{"formula": "SnGe₂SeTe₂", "sg": "Cm, No. 8", "case": "P_Te defect (site 1 of 2), site fraction 1/8", "xc": "DFT-r2SCAN", "computed widest gap near the Fermi level [eV]": 0.244, "computed gap between filled and empty levels [eV]": 0.000}
{"formula": "ScInGaN₃", "sg": "Imm2, No. 44", "case": "V_Sc⁰ defect, biaxially strained by -2.4% in the (001) plane (tetragonal {001}), cell of 30 atoms", "xc": "DFT-PBEsol", "computed widest gap near the Fermi level [eV]": 0.684, "computed gap between filled and empty levels [eV]": 0.238}
{"formula": "15R-zinc sulfide", "case": "zinc-site boron (site 3 of 5), 20% B", "xc": "SCAN", "remark": "doubtful: the moment doesn't fit the electron count, so bands are partly filled on this k-mesh", "computed widest gap near the Fermi level [eV]": 0.422, "computed gap between filled and empty levels [eV]": 0.000, "experiment": "undoped ZnS (phase not stated): band gap 3.8 eV (298 K)"}
{"formula": "Ga₂SeS", "sg": "P3m1, No. 156", "case": "Se_S⁰ defect (site 2 of 4), 48-atom host supercell", "xc": "HSE06@PBE", "computed widest gap near the Fermi level [eV]": 1.777, "computed gap between filled and empty levels [eV]": 1.777}